crystal & system & method & remark & result \\
\hline
sublimation In2(CH2SiMe3)4(dmae)2(s) → In2(CH2SiMe3)4(dmae)2(g) (CH2SiMe3 has SMILES C[Si](C)(C)[CH2-]) & molecular crystal, space group C2/c, 2 formula units per primitive cell & rev-vdW-DF2 & this method missed its lab check on differences between like compounds; this functional's sublimation energies depend on the pseudopotentials & static sublimation energy (no vibrations) 167.6 kJ/mol; sublimation enthalpy at 298 K (estimated as the static energy minus 2RT) 162.6 kJ/mol; energy to separate the crystal into unrelaxed molecules 174.8 kJ/mol; energy change of a free molecule on relaxing from its shape in the crystal -7.3 kJ/mol \\
solid Ta(C5H15N2Si)(NtBu)(NMe2)2 (C5H15N2Si has SMILES CN(C)[N-][Si](C)(C)C) & molecular crystal, space group P21/c, 8 formula units per primitive cell & r2SCAN-D4//rev-vdW-DF2 & the same calculation in rev-vdW-DF2 missed its lab check on differences between like compounds & static sublimation energy (no vibrations) 101.2 kJ/mol; sublimation enthalpy at 298 K (estimated as the static energy minus 2RT) 96.3 kJ/mol; D4 dispersion part of the static sublimation energy 70.7 kJ/mol \\
solid Sn(C7H5O2)2(Me)2 (C7H5O2 has SMILES O=c1cccccc1[O-]) & molecular crystal, space group P21/c, 4 formula units per primitive cell & r2SCAN+rVV10//rev-vdW-DF2 & the same calculation in rev-vdW-DF2 missed its lab check on differences between like compounds & static sublimation energy (no vibrations) 144.9 kJ/mol; sublimation enthalpy at 298 K 139.2 kJ/mol \\
solid Er(C11H24N3)(C5H5)2 (C11H24N3 has SMILES CC(C)[N-]C(=NC(C)(C)C)NC(C)C) & molecular crystal, space group Pbca, 8 formula units per primitive cell & r2SCAN-D4//rev-vdW-DF2 & the same calculation in rev-vdW-DF2 missed its lab check on differences between like compounds & static sublimation energy (no vibrations) 120.1 kJ/mol; sublimation enthalpy at 298 K (estimated as the static energy minus 2RT) 115.1 kJ/mol; D4 dispersion part of the static sublimation energy 79.1 kJ/mol \\
solid Ni(C11H25NPS)2 (C11H25NPS has SMILES CC(C)N=P([S-])(C(C)(C)C)C(C)(C)C) & molecular crystal, space group P21/c, 4 formula units per primitive cell & r2SCAN-D4//rev-vdW-DF2 & the same calculation in rev-vdW-DF2 missed its lab check on differences between like compounds & static sublimation energy (no vibrations) 129.8 kJ/mol; sublimation enthalpy at 298 K (estimated as the static energy minus 2RT) 124.8 kJ/mol; D4 dispersion part of the static sublimation energy 96.2 kJ/mol \\
solid Al(hfac)(Me)2 & molecular crystal, space group I41/a, 8 formula units per primitive cell, hypothetical packing copied from the In analogue, an ordered model of a disordered crystal & r2SCAN+rVV10//rev-vdW-DF2 & the same calculation in rev-vdW-DF2 missed its lab check on differences between like compounds & static sublimation energy (no vibrations) 74.1 kJ/mol; sublimation enthalpy at 298 K (estimated as the static energy minus 2RT) 69.2 kJ/mol \\
solid C9H19BN2 (SMILES [BH3-]c1n(C(C)C)cc[n+]1C(C)C) & molecular crystal, space group P21/c, 4 formula units per primitive cell & PBE0-D4//rev-vdW-DF2 & the same calculation in rev-vdW-DF2 missed its lab check on differences between like compounds & static sublimation energy (no vibrations) 103.4 kJ/mol; sublimation enthalpy at 298 K 97.1 kJ/mol; D4 dispersion part of the static sublimation energy 80.1 kJ/mol \\
solid Cr(C2HF2N)(CO)5 (C2HF2N has SMILES [C-]#[N+]C(F)F) & molecular crystal, space group P-1, 2 formula units per primitive cell & rev-vdW-DF2 & this method missed its lab check on differences between like compounds; this functional's sublimation energies depend on the pseudopotentials & static sublimation energy (no vibrations) 88.5 kJ/mol; sublimation enthalpy at 298 K 82.6 kJ/mol; energy to separate the crystal into unrelaxed molecules 89.9 kJ/mol; energy change of a free molecule on relaxing from its shape in the crystal -1.4 kJ/mol \\